DFT results

1. amorphous-phase Ga2O3, Ga atom (bonded to 4 O; 3.96 Å from the defect) at an O vacancy holding one H (charge -1; as H on metal; the missing O was bonded to 4 Ga; nearest metals Ga at 1.2 Å, Ga at 1.5 Å, Ga at 3.2 Å, Ga at 3.4 Å and Ga at 3.4 Å): r2SCAN (remark: not checked against measurements; a learned potential made the glass; metals trap two of the electrons, and in HSE06 such forms are almost never as stable as charge +1; without the cell's charged background, about 0.2 eV higher per unit of positive charge; with the core hole its sign may differ) initial-state Ga 1s binding-energy shift (relative to its element's mean in the defect-free film) 0.10 eV, initial-state Ga 1s binding-energy shift (relative to the same atom without the defect) -0.07 eV
2. a-InGaZnO4 obtained at a quenching rate of 270 K ps⁻¹, Ga atom (bonded to 4 O; 3.34 Å from the defect) at interstitial H (charge -1; as H on metal; nearest metals Zn at 1.6 Å, In at 1.8 Å, Zn at 3.0 Å, Ga at 3.2 Å and In at 3.3 Å): r2SCAN (remark: not checked against measurements; a learned potential made the glass; usually not the lowest form at this charge; includes a lasting rearrangement of the glass; without the cell's charged background, about 0.2 eV higher per unit of positive charge; with the core hole its sign may differ) initial-state Ga 1s binding-energy shift (relative to its element's mean in the defect-free film) -0.38 eV, initial-state Ga 1s binding-energy shift (relative to the same atom without the defect) -0.06 eV
3. amorphous In-Ga-O with In:Ga = 1:5, Ga atom (bonded to 5 O; 3.91 Å from the defect) at interstitial H (charge +1; as a hydroxyl; nearest metals Ga at 2.3 Å, Ga at 2.4 Å, Ga at 2.5 Å, In at 3.1 Å and In at 3.2 Å): r2SCAN (remark: not checked against measurements; a learned potential made the glass; without the cell's charged background, about 0.2 eV higher per unit of positive charge; with the core hole its sign may differ) initial-state Ga 1s binding-energy shift (relative to its element's mean in the defect-free film) 0.05 eV, initial-state Ga 1s binding-energy shift (relative to the same atom without the defect) 0.09 eV
4. amorphous 1:2:1 indium-gallium-zinc oxide, Ga atom (bonded to 5 O; 2.49 Å from the defect) at interstitial H (charge -1; as H on metal; nearest metals Ga at 1.7 Å, Zn at 1.7 Å, Ga at 2.5 Å, Zn at 2.7 Å and Ga at 3.0 Å): r2SCAN (remark: not checked against measurements; a learned potential made the glass; usually not the lowest form at this charge; includes a lasting rearrangement of the glass; without the cell's charged background, about 0.2 eV higher per unit of positive charge; with the core hole its sign may differ) initial-state Ga 1s binding-energy shift (relative to its element's mean in the defect-free film) 0.04 eV, initial-state Ga 1s binding-energy shift (relative to the same atom without the defect) 0.25 eV
5. amorphous In-Ga-Zn oxide (In:Ga:Zn = 3:1:1), Ga atom (bonded to 4 O; 3.75 Å from the defect) at an O vacancy holding two H (charge +2; as one H on metal and a hydroxyl; the missing O was bonded to 3 In and 1 Ga; nearest metals Ga at 1.7 Å, In at 2.3 Å, In at 2.6 Å, In at 2.9 Å and In at 3.3 Å): r2SCAN (remark: not checked against measurements; a learned potential made the glass; without the cell's charged background, about 0.2 eV higher per unit of positive charge; with the core hole its sign may differ) initial-state Ga 1s binding-energy shift (relative to its element's mean in the defect-free film) 0.13 eV, initial-state Ga 1s binding-energy shift (relative to the same atom without the defect) 0.00 eV
6. amorphous In-Ga-O with In:Ga = 1:1, Ga atom (bonded to 4 O; 2.77 Å from the defect) at interstitial H (charge +1; as a hydroxyl; nearest metals Ga at 2.5 Å, Ga at 2.7 Å, In at 2.7 Å, In at 2.7 Å and Ga at 2.8 Å): r2SCAN (remark: not checked against measurements; a learned potential made the glass; without the cell's charged background, about 0.2 eV higher per unit of positive charge; with the core hole its sign may differ) initial-state Ga 1s binding-energy shift (relative to its element's mean in the defect-free film) 0.11 eV, initial-state Ga 1s binding-energy shift (relative to the same atom without the defect) 0.04 eV
7. amorphous In-Ga-Zn oxide (In:Ga:Zn = 4:2:3), Ga atom (bonded to 4 O; 2.96 Å from the defect) at interstitial H (charge -1; as H on metal; nearest metals In at 1.7 Å, In at 2.1 Å, Zn at 2.9 Å, Ga at 3.0 Å and In at 3.1 Å): r2SCAN (remark: not checked against measurements; a learned potential made the glass; usually not the lowest form at this charge; without the cell's charged background, about 0.2 eV higher per unit of positive charge; with the core hole its sign may differ) initial-state Ga 1s binding-energy shift (relative to its element's mean in the defect-free film) -0.16 eV, initial-state Ga 1s binding-energy shift (relative to the same atom without the defect) -0.07 eV
8. amorphous 5:1:3 indium-gallium-zinc oxide, Ga atom (bonded to 4 O; 3.72 Å from the defect) at an O vacancy holding one H (charge -1; as H on metal; the missing O was bonded to 2 In, 1 Ga and 1 Zn; nearest metals Ga at 2.0 Å, In at 2.2 Å, In at 2.2 Å, Zn at 2.3 Å and In at 3.4 Å): r2SCAN (remark: not checked against measurements; a learned potential made the glass; it may ionize in a larger cell; metals trap two of the electrons, and in HSE06 such forms are almost never as stable as charge +1; without the cell's charged background, about 0.2 eV higher per unit of positive charge; with the core hole its sign may differ) initial-state Ga 1s binding-energy shift (relative to its element's mean in the defect-free film) 0.30 eV, initial-state Ga 1s binding-energy shift (relative to the same atom without the defect) -0.01 eV
9. amorphous In-Ga-Zn oxide (In:Ga:Zn = 1:3:6), Ga atom (bonded to 4 O; to 5 O without the defect; 2.27 Å from the defect) at an O vacancy (charge +2; the missing O was bonded to 1 Ga and 3 Zn; nearest metals Zn at 2.1 Å, Ga at 2.3 Å, Zn at 2.5 Å, Zn at 2.6 Å and Zn at 3.1 Å): r2SCAN (remark: not checked against measurements; a learned potential made the glass; includes a lasting rearrangement of the glass; without the cell's charged background, about 0.2 eV higher per unit of positive charge; with the core hole its sign may differ) initial-state Ga 1s binding-energy shift (relative to its element's mean in the defect-free film) -0.08 eV, initial-state Ga 1s binding-energy shift (relative to the same atom without the defect) -0.32 eV
10. amorphous 1:3:2 indium-gallium-zinc oxide, Ga atom (bonded to 4 O; 1.90 Å from the defect) at an O vacancy (charge +2; the missing O was bonded to 3 Ga; nearest metals Ga at 1.9 Å, Ga at 1.9 Å, Ga at 2.4 Å, Zn at 2.7 Å and Zn at 3.1 Å): r2SCAN (remark: not checked against measurements; a learned potential made the glass; without the cell's charged background, about 0.2 eV higher per unit of positive charge; with the core hole its sign may differ) initial-state Ga 1s binding-energy shift (relative to its element's mean in the defect-free film) 0.57 eV, initial-state Ga 1s binding-energy shift (relative to the same atom without the defect) 0.66 eV
11. amorphous In-Ga-Zn oxide (In:Ga:Zn = 1:1:2), Ga atom (bonded to 4 O; 2.59 Å from the defect) at interstitial H (charge -1; as a hydroxyl; nearest metals Zn at 2.6 Å, Zn at 2.6 Å, Ga at 2.6 Å, Ga at 2.6 Å and In at 2.9 Å): r2SCAN (remark: not checked against measurements; a learned potential made the glass; metals trap two of the electrons, and in HSE06 such forms are almost never as stable as charge +1; includes a lasting rearrangement of the glass; without the cell's charged background, about 0.2 eV higher per unit of positive charge; with the core hole its sign may differ) initial-state Ga 1s binding-energy shift (relative to its element's mean in the defect-free film) 0.35 eV, initial-state Ga 1s binding-energy shift (relative to the same atom without the defect) -0.23 eV
12. amorphous Ga-Zn-O with Ga:Zn = 2:1, Ga atom (bonded to 4 O; 2.62 Å from the defect) at interstitial H (charge -1; as a hydroxyl; nearest metals Ga at 2.4 Å, Ga at 2.4 Å, Ga at 2.5 Å, Ga at 2.5 Å and Ga at 2.6 Å): r2SCAN (remark: not checked against measurements; a learned potential made the glass; metals trap two of the electrons, and in HSE06 such forms are almost never as stable as charge +1; without the cell's charged background, about 0.2 eV higher per unit of positive charge; with the core hole its sign may differ) initial-state Ga 1s binding-energy shift (relative to its element's mean in the defect-free film) 0.09 eV, initial-state Ga 1s binding-energy shift (relative to the same atom without the defect) 0.28 eV
13. amorphous 3:1:2 indium-gallium-zinc oxide, Ga atom (bonded to 4 O; 2.34 Å from the defect) at interstitial H (charge -1; as H on metal; nearest metals Zn at 1.8 Å, In at 1.8 Å, Ga at 2.3 Å, Zn at 2.6 Å and In at 3.5 Å): r2SCAN (remark: not checked against measurements; a learned potential made the glass; usually not the lowest form at this charge; without the cell's charged background, about 0.2 eV higher per unit of positive charge; with the core hole its sign may differ) initial-state Ga 1s binding-energy shift (relative to its element's mean in the defect-free film) 0.48 eV, initial-state Ga 1s binding-energy shift (relative to the same atom without the defect) 0.13 eV
14. amorphous Ga-Zn-O with Ga:Zn = 5:1, Ga atom (bonded to 5 O; to 4 O without the defect; 2.76 Å from the defect) at interstitial H (charge +1; as a hydroxyl; nearest metals Ga at 2.5 Å, Zn at 2.6 Å, Ga at 2.8 Å, Ga at 3.4 Å and Zn at 3.5 Å): r2SCAN (remark: not checked against measurements; a learned potential made the glass; includes a lasting rearrangement of the glass; without the cell's charged background, about 0.2 eV higher per unit of positive charge; with the core hole its sign may differ) initial-state Ga 1s binding-energy shift (relative to its element's mean in the defect-free film) 0.12 eV, initial-state Ga 1s binding-energy shift (relative to the same atom without the defect) 0.14 eV